- Ba3Sr4O7 in Immm, #71, V_{O}^{0} defect, Wyckoff 4j, x = 0.5, y = 0, z = 0.07, oxygen-rich growth: DFT-r2SCAN energy of formation 6.41 eV
- MnNiAs in P-62m, (11-21) surface, ending in 2 As over 2 Mn: DFT-r2SCAN electron work function 4.48 eV